Calculated properties

## Ni2Al3 (P-3m1), D513 structure, in tension along [2-1-10], other stresses relaxed
r2SCAN meta-GGA results
stiffness of the softest long-wavelength acoustic wave (at 12.5% tensile strain): 34.4 GPa
stiffness of the softest long-wavelength acoustic wave (at 15% tensile strain): 27.8 GPa

## cubic RhSi (P213), B20 structure, shear on the (001) plane in the [110] direction, all other stress components relaxed to zero
r2SCAN meta-GGA results
stiffness of the softest long-wavelength acoustic wave (at 20.1% shear strain): 16.8 GPa

## Ru (Fm-3m), in biaxial tension in (100), equal strains in the plane, free along its normal
r2SCAN meta-GGA results
remark: run without spin, though a magnetic state lies lower at the highest stress
stiffness of the softest long-wavelength acoustic wave (at 4% biaxial strain): 125.8 GPa